Computed values

Crystal  Symmetry  Functional  Volume [Å³/atom]
yttrium zirconium phosphide (Y2ZrP3)  P-3m1  PBEsol  20.4